DFT results

ordered AlP0.5As0.5 (P-4m2, tetragonal), O substitutional on P (O(P)), on 1 of 8 sublattice sites by DFT-PBE (remark: doubtful: the moment doesn't fit the electron count, so bands are partly filled on this k-mesh) => computed largest Eg near the Fermi energy 0.531 eV, computed energy gap between occupied and unoccupied states 0.000 eV
wolframite-type ScTaO4 (0 0 1), 10.3 Å thick by DFT-PBE => computed band gap Eg 3.29 eV
ordered Sn0.25Ge0.75 (11-20) (P3m1, trigonal), hydrogen-terminated film, 6.2 Å thick by DFT-PBE => ionization potential 4.95 eV
LiSbO3 (R-3) by PBE0@PBE => computed band gap Eg 5.62 eV
ScAlO3 (R32, rhombohedral), neutral Sc antisite on the Al site (Sc(Al)), 40-atom supercell by DFT (r2SCAN) => mean radial displacement of the defect's first coordination shell (positive outward) 0.127 angstrom, largest displacement of a host atom 0.172 angstrom
TiW3Al2C2 (P3m1) by DFT-PBEsol => B0 200 GPa
ordered Hf0.5Ti0.5GeSi (1 0 0) (C2, monoclinic), 8.7 Å thick by DFT-PBE => computed band gap Eg 0.00 eV
Ga4Al2N3P3 (P3m1, trigonal), Cd substitutional on Ga (Cd(Ga)) (site 1 of 4), on 1 of 12 sublattice sites by hybrid DFT (HSE06) (remark: doubtful) => M_tot per cell 0.500 Bohr magnetons, largest on-site spin moment 0.085 Bohr magnetons
ordered Hf0.5Ti0.5Si (0 1 0) (P21/m, monoclinic), 3.7 Å thick by DFT (LDA) => average DOS within approximately ±0.2 eV of the Fermi level 0.745 states/eV per atom
Sr2HfSnO6 (C2/m, monoclinic) by DFT (LDA) => formation energy per atom -3.16 eV/atom
Li3Sb (Fm-3m), (110) surface, 13.9 Å film by TPSS => electron affinity (EA) 2.75 eV; vs experiment: Li3Sb (hexagonal, P63/mmc): electron affinity = 2.9 eV (n-type)
BiSbTe3, Sn substituting for Bi in a sheet, 1 in 4 by HSEsol => computed energy gap between occupied and unoccupied states 0.000 eV
CoNi2Cu (1 1 0) (Pmm2, orthorhombic), 4.0 Å thick by DFT-PBEsol => magnetic moment 0.79 μB/atom
ordered Al0.5In0.25Ga0.25Te0.75Se0.25 (0 1 0) (Immm, orthorhombic), 5.8 Å thick by DFT (r2SCAN) => surface energy σ 0.17 J m⁻²
ordered PbZr0.5Ti0.5O3 (Pmm2, orthorhombic), Sb substitutional on Pb (Sb(Pb)), on 1 of 8 sublattice sites by DFT-PBE (remark: doubtful: it includes the strain energy of another functional's geometry) => substitutional energy 1.96 eV
ordered In0.6Ga0.2Al0.2Sb (R3m, rhombohedral) by DFT-PBE (remark: doubtful: it includes the strain energy of another functional's geometry) => formation energy per atom -0.12 eV/atom
ordered Cd0.8Zn0.2Te (11-20) (R3m, rhombohedral), 9.1 Å thick by hybrid DFT (HSE06) => ionization potential 5.80 eV
Pb5CdTe6 (P-1, triclinic), neutral Te vacancy (V(Te)) (next to 6 Pb), 24-atom cell, chemical potentials of the pure elements by DFT (LDA) => defect formation energy 2.13 eV
InTe (I4/mcm, tetragonal), Ga substitutional on In (Ga(In)) (10-fold site), on 1 of 16 sublattice sites by PET-OMat-S (machine-learned potential) => substitutional energy 0.35 eV
CoNiSi2 (Pmm2, orthorhombic), neutral Ni vacancy (V(Ni)), 32-atom supercell by DFT-PBEsol => average DOS within approximately ±0.4 eV of the Fermi level 0.416 states/eV per atom, spin polarization ratio near the Fermi energy -11.53 %, M_tot per cell 1.51 Bohr magnetons, largest on-site spin moment 0.219 Bohr magnetons
orthorhombic Ti3Sn (0 0 1), 4.7 Å thick by DFT-PBEsol => surface energy σ 1.71 J m⁻²
wurtzite GaAs (P63mc), (11-20) surface, 10.2 Å film by DFT-PBE => surface energy σ 0.48 J m⁻²; vs experiment: GaAs (F-43m): surface energy = 0.76 J/m² (single crystal, (110) face, double cantilever beam)
Ga2Al3P3As2 (Cm), neutral As-on-Al antisite (next to 4 P), 30-atom cell, from the pure elements by PBE+D3(BJ) (remark: doubtful: it includes the strain energy of another functional's geometry) => defect formation energy 2.57 eV
Tl2Al2P2SbAs (Pm) by PBEsol+D3(BJ) => average DOS within approximately ±0.4 eV of the Fermi level 0.135 states/eV per atom